Computed values

Compound	Symmetry	Case	Theory	Remark	Result
Sr2Pt4Ga3Sn	P-4m2	neutral Sn interstitial, 30-atom supercell, elemental reference states	r2SCAN+D3(BJ)	doubtful: it includes the strain energy of another functional's geometry	formation enthalpy 1.53 eV
BaSrZrS2Te2	Cmcm	-	SCAN0	doubtful: it includes the strain energy of another functional's geometry	mixing energy relative to Ba2ZrS2Te2 and Sr2ZrS2Te2 in the I4/mmm structure 4.127 meV atom⁻¹
Fr2Ag4Cu2TeS3	Cm	-	r²SCAN	-	V/N 32.9 Å3/atom
Zr4WZn3	P4/mmm	substitutional Al on the Zn site (next to 1 W, 5 Zn and 8 Zr), substituted fraction x = 1/12	GGA-PBEsol	-	DOS near E_F (about ±0.4 eV) 0.671 states/eV per atom
Sr5Ca2	C2/m	(001) surface, 9.1 Å thick film	HSE	-	work function 2.52 eV
CrMoFe8Rh2	P-4m2	-	GGA-PBEsol	doubtful	net spin moment 0.93 μ_B/atom
NbVMn2	-	(110) surface slab, approx. thickness 10 Å, Fe instead of the outermost Mn	r²SCAN	-	computed band-gap energy 0.00 eV
In3GaAs4	P3m1	substitutional Ge on the Ga site, substituted fraction x = 1/4	HSE03	-	computed occupied-unoccupied gap 0.000 eV
TaMn2Co3	Cmmm	-	MACE-MPA-0 (machine-learned potential)	-	B_0 189 GPa
VPt2S3Se3	Cm	isolated sheet, N = 2 layers	HSE06+D3(BJ)	-	net spin moment 0.11 μ_B/atom
Co2TiO4	Imma	substitutional Ta on the Ti site, substituted fraction x = 1/4	r²SCAN	not the ground state	unit cell dimension a 5.926 Å; length of lattice vector b 5.984 Å; c-axis lattice parameter 8.541 Å; avg. dopant–NN distance (6 neighbors) 2.001 Å; volume change per atom 1.639 %
MgPd3Au3	P6_3/m	substitutional Cu on the Pd site, substituted fraction x = 1/12	rMS-RPBEl	doubtful: it includes the strain energy of another functional's geometry	energy of substitution 0.31 eV
TiNb3CN3	Pm-3m	-	AM05	-	DOS near E_F (about ±0.4 eV) 0.468 states/eV per atom
Ta3WRu2	-	(101) surface slab, approximately 9 Å thick, {310} in cubic notation	optB88-vdW	-	computed band-gap energy 0.00 eV
GdOs2	P6_3/mmc	neutral vacancy on the Os sublattice (site 2 of 2), 36 atoms per supercell	r²SCAN	-	DOS near E_F (about ±0.4 eV) 0.829 states/eV per atom; spin polarization around the Fermi energy 3.66 %; total magnetic moment per cell 81.14 μB; maximum site-projected spin moment 7.176 μB
CoGa2Al6	Immm	(001) surface, 6.2 Å thick film	r2SCAN+rVV10	-	E_surf 1.13 J m⁻²
ScCoC2	P4/nmm	(100) surface, 8.3 Å thick film	LDA	doubtful: it includes the strain energy of another functional's geometry	E_surf 2.83 J m⁻²
SrMo8C9	Cc	dopant pair: middle	HSE	doubtful: it includes the strain energy of another functional's geometry	binding energy E_b of the defect pair (negative for attraction) -0.665 eV
CsSr2Nb3O10	P4/mmm	neutral O vacancy (5-fold site), 32-atom cell, from the pure elements	LDA	doubtful: it includes the strain energy of another functional's geometry	formation enthalpy 5.33 eV
zircon-type BiVO4	-	substitutional Ru on the Bi site, substituted fraction x = 1/6	AM05	-	total magnetic moment per cell 5 μB; maximum site-projected spin moment 3.286 μB
Pb3SnS4	C2/m	(010) surface, 6.2 Å film	HSE	-	computed band-gap energy 0.00 eV
SiGe	P2_1/m	(010) surface, H-capped slab of thickness 7.8 Å	HSE	-	electron affinity χ 3.11 eV
Ni5SiSe2	I4/mmm	sheet, 1 layer	r²SCAN	-	work function 4.74 eV
PbVAsO6	P312	neutral vacancy on the O sublattice, 27 atoms per supercell	LDA+U	doubtful	computed largest gap near E_F 0.804 eV